Simulation summary

MgZnSiO₄ (Cm), Ga substitutional on Si (site 1 of 2), 1 in every 4 substituted; AM05; net μ_spin per cell: 1 μ_B; maximum atom-resolved spin moment: 0.566 μ_B
BaSr₂GaO₄F (I4/mcm), Pb substitutional on Ga, 1 in every 4 substituted; r2SCAN meta-GGA; net μ_spin per cell: 1 μ_B; maximum atom-resolved spin moment: 0.182 μ_B
MgB₄ (Pnma), Ta substitutional on Mg, 1 in every 8 substituted; DFT-LDA (remark: doubtful: the moment doesn't fit the electron count, so bands are partly filled on this k-mesh); net μ_spin per cell: 0.555 μ_B; maximum atom-resolved spin moment: 0.221 μ_B
Li₂AgBiCl₆ (R3), neutral interstitial Li, 30-atom host supercell; DFT (PBEsol); net μ_spin per cell: 1 μ_B; maximum atom-resolved spin moment: 0.360 μ_B
Fe₃Al₂Si₃ (P1̄), Co substitutional on Al (15-fold site), 1 in every 8 substituted; PBEsol+SOC (remark: doubtful: the moment doesn't fit the electron count, so bands are partly filled on this k-mesh); net μ_spin per cell: 2.228 μ_B; maximum atom-resolved spin moment: 1.422 μ_B; largest orbital moment magnitude on any atom: 0.161 μ_B
HgGaAlTe4 (I-4), Ge substituting for Al, 1 in 5; TASK; net μ_spin per cell: 0.993 μ_B; maximum atom-resolved spin moment: 0.136 μ_B
hexagonal GeSb₄Te₇ (P3̄m1), Re substitutional on Sb (site 1 of 2), 1 in every 12 substituted; DFT-LDA (remark: doubtful); net μ_spin per cell: 0.445 μ_B; maximum atom-resolved spin moment: 0.168 μ_B
scheelite-type BaWO₄ (I4₁/a), Gd substitutional on Ba, 12.5% Gd substitution; r2SCAN meta-GGA (remark: doubtful); net μ_spin per cell: 7.995 μ_B
ordered Ca₂NCl₀.₅I₀.₅ (R3̄m), C substitutional on N, 1 in every 8 substituted; r²SCAN+D3(BJ); net μ_spin per cell: 1 μ_B; maximum atom-resolved spin moment: 0.667 μ_B
YMnGeO₅ (P1̄), neutral Mn monovacancy (site 1 of 2), 32-atom host supercell; DFT (PBEsol); net μ_spin per cell: 3 μ_B; maximum atom-resolved spin moment: 2.334 μ_B
MgAl₂O₄ spinel (Fd3̄m), Bi substitutional on Mg, 1 in every 8 substituted; DFT-LDA; net μ_spin per cell: 0.998 μ_B; maximum atom-resolved spin moment: 0.851 μ_B
wolframite InNbO₄, Ag substitutional on In, 1 in every 4 substituted; DFT (PBEsol); net μ_spin per cell: 1.982 μ_B; maximum atom-resolved spin moment: 0.718 μ_B
Ba₃NiGe₂O₈ (P3̄m1), Al substitutional on Ge, 1 in every 4 substituted; r²SCAN+rVV10; net μ_spin per cell: 5 μ_B; maximum atom-resolved spin moment: 1.962 μ_B
2H-MoSe2 (P63/mmc), Co substituting for Mo, 1 in 8; rVV10; net μ_spin per cell: 1 μ_B; maximum atom-resolved spin moment: 0.823 μ_B
ordered Ga₀.₅Al₀.₅As (P3m1), neutral As monovacancy (site 5 of 6), 48-atom host supercell; r2SCAN meta-GGA (remark: doubtful: the moment doesn't fit the electron count, so bands are partly filled on this k-mesh); net μ_spin per cell: 0.778 μ_B; maximum atom-resolved spin moment: 0.066 μ_B
Pt₂NiGa (P4/mmm), Al substitutional on Ga, 1 in every 8 substituted; r2SCAN meta-GGA (remark: doubtful: the cells may be in different spin or electronic states, so their differences needn't come from the stated change); net μ_spin per cell: 7.143 μ_B